DFT results

ruthenium aluminide (space group Pm-3m, #221), Al vacancy at the antiphase boundary on (112), R = 1/2[11-1], after in-plane sliding away from the ideal structure
functional: PBEsol on r2SCAN geometries
remark: not checked against measurements
segregation energy at the site closest to the fault plane (negative = bound): -2.008 eV

loss of one H atom from adsorbed CHNH to the Mo(321) surface, leaving CNH* and H*
functional: harmonic transition-state theory on RPBE//rev-vdW-DF2
lg(k_fwd/s⁻¹) at 200 °C: 8.2
lg(k_fwd/s⁻¹) at 300 °C: 9.1
lg(k_fwd/s⁻¹) at 400 °C: 9.8
log10 of the reverse rate constant in s⁻¹ at 300 °C, per site at unit coverages: 4.5

amorphous mixed oxide of indium, gallium and zinc in the atomic proportions 5:1:6, O atom (neighbours Zn at 1.98 Å (which has 4 O), In at 2.07 Å (4 O), Zn at 2.09 Å (4 O), Zn at 2.13 Å (4 O); 2.54 Å from the defect) at an O vacancy (charge +2; the missing O was bonded to 2 In and 2 Zn; nearest metals In at 2.5 Å, Zn at 2.6 Å, Zn at 2.6 Å, Zn at 2.6 Å and In at 2.7 Å)
functional: r2SCAN ΔSCF
remark: not checked against measurements; a learned potential made the glass; without the cell's charged background, about 0.2 eV higher per unit of positive charge
ΔBE(O 1s) relative to the O mean in the defect-free film: 0.69 eV

diamond cubic silicon (space group Fd-3m, #227), V_Si, μ_tot(q = +1) = 1 μB, μ_tot(q = 0) = 0 μB
functional: r2SCAN
remark: the spin is unsure; may be wrong, to judge by measurements; this method missed its lab check
transition level ε(0/+) measured from the VBM: 0.04 eV
transition level ε(0/+) measured down from the CBM: 0.73 eV

aqueous cleavage of the As-O bond of As(OH)2-OAs(OH)2 (a cluster model of the native oxide of a III-V compound of As) by HF, adduct-free direct pathway, 1 M etchant, 3 added explicit waters
functional: r2SCAN-D4/SMD//B3LYP-D4
remark: this method missed its lab check; the change with temperature is unreliable
log10 k (Eyring, per bond, k in s⁻¹, 80 °C, 1 M etchant): 2.6

aqueous conversion of [TaO(C3H7NO2)(OH)3(H2O)] (distorted octahedral, singlet, ligand bound by 1 carboxyl O, protonated at amine N) to [TaO(C3H6NO2)(OH)2] (square pyramidal, singlet, ligand bound by 1 amine N and 1 carboxyl O), balanced by liquid water; ligand, in any protonation state: L-alaninate
functional: PBE0-D3(BJ)/SMD//B3LYP-D4 with no outer waters
remark: not checked against measurements
ΔG⦵ at 25 °C: -4.7 kJ/mol

aqueous half-reaction [Cu(C2H4NO2)(H2O)4]⁺ + e⁻ ⇌ [Cu(C2H4NO2)(H2O)] + 3 H2O, ligand, in any protonation state: glycinate
functional: PBE0-D3(BJ)/SMD//B3LYP-D4 with 12 explicit outer waters
remark: the method's mean absolute error on like measurements is 0.19 V
standard redox potential (vs. SHE): 0.11 V

Hf0.5Zr0.5O2 (Pca2₁) doped with Ce at 6.25% of the cation sublattice, in-plane cell vectors of the polar phase's (111) plane scaled by +3% biaxial strain, own orientation of lowest energy, one special quasi-random Hf15Zr15Ce2O64 cell
functional: HSE06 on r2SCAN+rVV10 geometries
remark: not checked against measurements
total energy relative to the ferroelectric orthorhombic (Pca2_1) film: 0.0 meV per formula unit

strontium subnitride (space group R-3m, #166), structure optimized with r2SCAN
functional: r2SCAN
remark: without dispersion, so weakly bound layers or chains may lie too far apart
ρ₀λ product along a (constant mean free path approximation): 26.1 ×10⁻¹⁶ Ω m²
ρ₀λ product along c (constant mean free path approximation): 281 ×10⁻¹⁶ Ω m²
resistivity-mean free path product ρλ in the constant-λ approximation (from the orientationally averaged conductivity): 37.4 ×10⁻¹⁶ Ω m²

amorphous In-Ga-Zn oxide (In:Ga:Zn = 1:2:1), O atom (bonded to 2 Ga and 1 Zn; to 1 In and 2 Ga without the defect; 3.81 Å from the defect) at an O vacancy (charge +2; the missing O was bonded to 2 In and 1 Ga; nearest metals Ga at 2.0 Å, In at 2.0 Å, In at 2.9 Å, In at 3.4 Å and Ga at 3.5 Å)
functional: r2SCAN
remark: such values missed their lab check; a learned potential made the glass; includes a lasting rearrangement of the glass
¹⁷O C_Q: 3.70 MHz
η (EFG): 0.69

the aqueous half-reaction [MoO2F3(OH)]²⁻ + H⁺ + e⁻ ⇌ [MoOF3(OH)2]²⁻
functional: ωB97M-V/C-PCM//B3LYP-D4 with no outer waters
remark: the same calculation in ωB97M-V/SMD missed its lab check
standard redox potential (vs. SHE): 0.27 V

gas-phase dissociative ionization e⁻ + PCl2(NHMe) → PCl2⁺ + NHMe + 2 e⁻
functional: ωB97M-V//ωB97X-D3(BJ)
remark: not checked against measurements
thermochemical threshold at 0 K: 11.85 eV

clean copper (111) surface, reaction HfCp(NMe2)3 → C11H22HfN3* + H* (by C-H scission; HfCp(NMe2)3 = (cyclopentadienyl)tris(dimethylamido)hafnium) at a full inhibitor layer of methanesulfonic acid (bound by MeSO3H → CH3SO3* + ½ H2; 5.4 per nm²), A = 1.48 nm², P = 10 Pa
functional: transition-state theory on rev-vdW-DF2//r2SCAN+rVV10
remark: not checked against measurements; a spectator ligand has slipped on or left its metal; an unconfirmed saddle; assumes that the H is carried off; the inhibitors move aside, over an unknown barrier; the reference layer relaxed to a lower form; with estimated vibrations
common logarithm of the net per-site reaction rate in s⁻¹ at 150 °C, competition from other reactions ignored: -17.8
common logarithm of the net per-site reaction rate in s⁻¹ at 250 °C, competition from other reactions ignored: -14.9
common logarithm of the net per-site reaction rate in s⁻¹ at 350 °C, competition from other reactions ignored: -12.9

low-density amorphous InGaZnO4 (5.24 g/cm³), In atom (bonded to 5 O; 3.43 Å from the defect) at an O vacancy holding one H (charge -1; as H on metal; the missing O was bonded to 2 In and 1 Zn; nearest metals In at 1.6 Å, In at 1.8 Å, Zn at 2.2 Å, Zn at 2.6 Å and In at 3.4 Å)
functional: r2SCAN
remark: not checked against measurements; a learned potential made the glass; metals trap two of the electrons, and in HSE06 such forms are almost never as stable as charge +1; without the cell's charged background, about 0.2 eV higher per unit of positive charge; with the core hole its sign may differ
initial-state indium 1s core-electron binding energy minus its mean value in the film without defects: 0.01 eV
initial-state contribution to the In 1s binding energy shift, referenced to the same atom with no defect present: 0.01 eV

aqueous-phase Si–O bond scission by HF + H3O⁺ in the SiO2 model cluster Si(OSiH3)2(OH)-OH, extra explicit H2O: 3, etchant: 1 mol/L, preassociated, mechanism: associative, path: alternative to lowest found
functional: ωB97M-V/C-PCM//B3LYP-D4
remark: this method missed its lab check
free energy of activation ΔG_act (25 °C, max. rise from reactants or any prior minimum): 80.1 kJ/mol

orthorhombic Pca2₁ HfO2 with Ce on 12.5% of cation sites, the dopants ordered in consecutive neighbouring cation planes perpendicular to the polar phase's a axis, fully relaxed Hf28Ce4O64 supercell, single-domain, x_1 along the long axis and x_3 along P, with P referenced to fluorite
functional: r2SCAN+rVV10
remark: not checked against measurements
elastic constant C11: 375 GPa
elastic constant C22: 390 GPa
elastic constant C33: 370 GPa
elastic constant C23: 129 GPa
elastic constant C13: 115 GPa
elastic constant C12: 156 GPa

silanol-terminated α-quartz SiO2(0001) slab (geminal SiOH: 9.7 nm⁻²), N atom (in C12H33HfN4; bonded to H, 2 C and Hf; donating an H bond to O) of reacted Hf(NEtMe)4 (turned into C12H33HfN4 (with H from the slab, on O)), surface coverage 0.70 nm⁻²
functional: HSE06 ΔSCF on r2SCAN+rVV10 geometries
remark: its lab check passed, but had no case like this; other products may be lower
N 1s XPS peak position on a binding-energy scale zeroed at the adsorbate-free surface's vacuum level and calibrated with one measured line: 405.49 eV

amorphous mixed oxide of indium, gallium and zinc in the atomic proportions 1:3:6, O atom (of a hydroxyl; neighbours Ga at 2.01 Å (which has 4 O), Zn at 2.07 Å (4 O), In at 2.27 Å (5 O); H at 1.013 Å; 1.01 Å from the defect) at interstitial H (charge +1; as a hydroxyl; nearest metals Ga at 2.4 Å, In at 2.6 Å, In at 2.6 Å, Zn at 2.7 Å and Zn at 2.9 Å)
functional: HSE06 ΔSCF on r2SCAN geometries
remark: a learned potential made the glass; without the cell's charged background, about 0.2 eV higher per unit of positive charge
ΔBE(O 1s) relative to the O mean in the defect-free film: 1.55 eV

surface reaction SiFN(CH3)2* → SiN(CH3)2* + F* on the Si-terminated MnP-type RhSi(011) surface (axes b < a < c)
functional: harmonic transition-state theory on rev-vdW-DF2
remark: this method missed its lab check on barriers
lg(k_fwd/s⁻¹) at 200 °C: 4.7
lg(k_fwd/s⁻¹) at 300 °C: 6.3
lg(k_fwd/s⁻¹) at 400 °C: 7.5
log10 of the reverse rate constant in s⁻¹ at 300 °C, per site at unit coverages: 9.1

Si substituted at the Ta position in non-crystalline TaC, mean of the per-site values
functional: r2SCAN
remark: a learned potential made the glass
QTAIM charge of Si: 1.52 e
Si Bader volume: 10.2 Å³
Si magmom: 0.0 μB
nearest-neighbour distance from Si: 1.86 angstrom

NH adsorbed on the Ir (211) facet
functional: rev-vdW-DF2
shortest adsorbate-to-substrate N–Ir bond distance: 1.91 angstrom
d_N–H of the adsorbed species: 1.03 angstrom

the gas-phase dissociation TiCl3(NC4H8)⁺ → TiCl2(NC4H8) + Cl⁺, ligand: pyrrolidino
functional: ωB97M-V//ωB97X-D3(BJ)
remark: not checked against measurements; the ion is at best metastable
ΔE of dissociation at 0 K: 8.52 eV

gas-phase SiClBr2 fragmenting into SiClBr and atomic bromine
functional: r2SCAN-D4//ωB97X-D3(BJ)
remark: not checked against measurements
D_0: 2.48 eV

ClF3 adsorbed on bare NiSi(010), in the setting Pnma, whose b is the shortest axis, coverage 0.89 per nm², reacted: split into Cl (on Si) and 3 × F (on Si), 3 Cl-F bonds opened
functional: r2SCAN+rVV10
remark: the thin slab distorts; the surface is metastable, as it has a lower form
dispersion component of the adsorption energy from the nonlocal correlation functional: -0.25 eV